First-principles data

TiSiCO₆ (P2)
functional: DFT-PBEsol
remark: doubtful: the cell and its end members may not have kept one structure
ΔH_mix relative to TiSi₂O₆ (C222) and TiC₂O₆ (C222): -1.697 meV/atom